First-principles data

crystal & symmetry & system & theory & remark & result \\
\hline
Mo$_{3}$WSe$_{3}$Te$_{5}$ & P3m1, #156 & [1$\bar{1}$00], [0001] shear strain component = +3.38% & rev-vdW-DF2 & - & mean nearest-neighbour distance 2.653 Å; shortest bond length from Te to its first coordination sphere 2.711 Å; maximum first-shell bond length around tellurium 2.726 Å \\
Sn2Cd2SSe3 & Pm & at 2 GPa & LDA & doubtful & volume per atom 22.6 Å³ per atom \\